Computed values

h-BN in P63/mmc, Be on B's site next to Si on B's site, at the measured lattice, charge -1, spin 1/2, about C1 symmetry, nucleus: B with 3 N at 1.40 to 1.47 Å, 2.54 Å from the atom with the most spin
functional: HSE
remark: this charge is never the stable one; in a test radical the isotropic part was over 25% off the all-electron value
principal ¹¹B hyperfine coupling constant of smallest magnitude: 1.21 MHz
intermediate-magnitude principal value of the ¹¹B hyperfine tensor: -1.66 MHz
¹¹B principal hyperfine component A_zz (largest in magnitude): -3.39 MHz
core spin-polarisation contribution to the ¹¹B Fermi contact term: -1.00 MHz